Computed values

hybrid DFT (HSE06) run on K2Pd2UTe4 [C2/m] finished: theoretical band gap = 0.00 eV
DFT (r2SCAN) run on CrMnAl₄ [P4/mmm, #123] finished: theoretical band gap = 0.00 eV
hybrid DFT (HSE06) run on Na5USe5 [C2/m] finished: theoretical band gap = 2.03 eV
DFT (r2SCAN) run on CaCrOsP₂ [I-4m2, #119] finished: theoretical band gap = 0.00 eV
hybrid DFT (HSE06) run on SrCuVTe3 [P21/m] finished: theoretical band gap = 0.46 eV
hybrid DFT (HSE06) run on C13H14N2O4S2 [P21] finished: theoretical band gap = 4.91 eV
hybrid DFT (HSE06) run on RbNaWS4 [P21/m] finished: theoretical band gap = 2.61 eV
r²SCAN+U run on NiAuO₂ [R-3m, #166] finished: theoretical band gap = 0.00 eV